First-principles data

At the HSE06+rVV10 on r²SCAN+rVV10 geometries level, one Sc atom on free-standing monolayer 1H-MoSe2 with a vacancy of one Mo and all its six Se neighbours (remark: not checked against measurements; may not be converged; the empty opening is metastable; assumes that the spin changes freely; leaving the opening costs more) shows a through-plane migration barrier across the sheet from the landing site of 0.32 eV.
According to HSE06+rVV10 on r²SCAN+rVV10 geometries, one Mo atom on free-standing monolayer h-BN with a six-atom hole (one ring) whose 6 rim atoms each carry one H (remark: not checked against measurements; the top is a crossing of two electronic states; a trap on the path costs more to leave; assumes that the spin changes freely) has a through-plane migration barrier across the sheet from the landing site of 0.80 eV.
At the rev-vdW-DF2 on r²SCAN+rVV10 geometries level, single Cu atom on freestanding 1H-MoSe₂ monolayer with one Se vacancy in the top Se layer (remark: not checked against measurements) shows a through-sheet diffusion barrier from above, starting at the landing site of 3.48 eV and a penetration barrier from below, relative to the landing site of 1.96 eV.
At the rev-vdW-DF2 level, single W atom on freestanding 1H-TaS₂ monolayer with one S vacancy in the top S layer (remark: not checked against measurements; from below, a trap on the path costs more to leave) shows a through-sheet diffusion barrier from above, starting at the landing site of 1.92 eV and a penetration barrier from below, relative to the landing site of 1.51 eV.
At the rev-vdW-DF2 on r²SCAN+rVV10 geometries level, one Ir atom on free-standing monolayer h-BN with a single B vacancy, at 2% biaxial tension (remark: not checked against measurements; leaving the opening costs more) shows a through-plane migration barrier across the sheet from the landing site of 1.68 eV.
At the RPBE on r²SCAN+rVV10 geometries level, one Li atom on free-standing monolayer h-BN with a four-atom hole (one N and its three neighbours) whose 6 rim atoms each carry one H (remark: not checked against measurements) shows a through-plane migration barrier across the sheet from the landing site of 0.53 eV.
At the rev-vdW-DF2 on r²SCAN+rVV10 geometries level, Mo adatom on a free-standing 1T-HfS₂ monolayer containing a single top-layer S vacancy (remark: not checked against measurements; assumes that the spin changes freely) shows a through-sheet diffusion barrier from above, starting at the landing site of 2.15 eV and a penetration barrier from below, relative to the landing site of 2.41 eV.
At the HSE06+rVV10 on r²SCAN+rVV10 geometries level, an isolated Ni atom on unsupported graphene with a 21.8° tilt GB made up of five- and seven-membered rings (remark: not checked against measurements) shows a through-plane migration barrier across the sheet from the landing site of 4.24 eV.
According to RPBE on r²SCAN+rVV10 geometries, Fe single atom on pristine InSe monolayer, free-standing (remark: not checked against measurements; may not be converged; a trap on the path costs more to leave; assumes that the spin changes freely) has a through-plane migration barrier across the sheet from the landing site of 0.36 eV.
According to RPBE on r²SCAN+rVV10 geometries, one Ag atom on free-standing monolayer h-BN with a single B vacancy whose 3 rim atoms are replaced by O (remark: not checked against measurements) has a through-plane migration barrier across the sheet from the landing site of 3.76 eV.
At the rev-vdW-DF2 on r²SCAN+rVV10 geometries level, Ag adatom on a free-standing 1H-MoS₂ monolayer with a V_S2 column vacancy (top and bottom S of the same column missing) (remark: not checked against measurements) shows a through-plane migration barrier across the sheet from the landing site of 4.21 eV.
At the rev-vdW-DF2 on r²SCAN+rVV10 geometries level, single Na atom on freestanding 1H-MoTe₂ monolayer with one Te vacancy in the top Te layer (remark: not checked against measurements) shows a through-sheet diffusion barrier from above, starting at the landing site of 3.96 eV and a penetration barrier from below, relative to the landing site of 3.96 eV.
According to rev-vdW-DF2 on r²SCAN+rVV10 geometries, one Mn atom on free-standing pristine monolayer 1T-SnS2 (remark: not checked against measurements; assumes that the spin changes freely) has a through-plane migration barrier across the sheet from the landing site of 2.32 eV.
According to r²SCAN+rVV10, lone niobium adatom on suspended monolayer graphene with a carbon monovacancy (remark: not checked against measurements; leaving the opening costs more) has a through-plane migration barrier across the sheet from the landing site of 4.11 eV.
According to r²SCAN+rVV10, one Pd atom on free-standing pristine monolayer 1H-MoS₂, at 4% biaxial tension (remark: not checked against measurements; assumes that the spin changes freely) has a through-plane migration barrier across the sheet from the landing site of 3.12 eV.
At the RPBE on rev-vdW-DF2 geometries level, one zinc atom on free-standing monolayer 1H-TaS₂ with oxygen in place of one sulfur of the upper face (remark: not checked against measurements) shows a through-sheet diffusion barrier from above, starting at the landing site of 3.02 eV and a penetration barrier from below, relative to the landing site of 3.28 eV.